First-principles data

orthorhombic Au₂Se₃ (Fdd2) by DFT (PBE) → E_form 0.00 eV atom⁻¹
hexagonal Cu₂SSe (P6̄m2) by DFT (PBE) → E_form -0.15 eV atom⁻¹
Mg2YNbO6 (Cc) by r2SCAN meta-GGA → E_form -3.16 eV atom⁻¹
hexagonal KHgAs (P6₃mc) by DFT (PBEsol) → E_form -0.29 eV atom⁻¹
trigonal AuAgBrI (P3m1) by PBE+D3(BJ) → E_form -0.20 eV atom⁻¹
L12 TaRh₃ (Pm3̄m) by r2SCAN meta-GGA → E_form -0.65 eV atom⁻¹
hexagonal CsCoCl₃ (P6₃/mmc), moments aligned ferromagnetically by AM05 (remark: doubtful: it includes the strain energy of another functional's geometry) → E_form -1.11 eV atom⁻¹
Ca2TiSnO6 (Pmm2) by DFT (PBE) → E_form -2.60 eV atom⁻¹
orthorhombic SnPbGe₂ (Pmm2) by r2SCAN meta-GGA (remark: doubtful: it includes the strain energy of another functional's geometry) → E_form 0.36 eV atom⁻¹
orthorhombic RhPtO₄ (Pmmm) by SevenNet-0 (machine-learned potential) → E_form -0.63 eV atom⁻¹
orthorhombic ZrW₃Si₄ (Pmm2) by DFT (PBEsol) → E_form -0.19 eV atom⁻¹
trigonal Y₃Si₂Br (P3̄m1) by DFT-LDA (remark: doubtful: it includes the strain energy of another functional's geometry) → E_form -1.03 eV atom⁻¹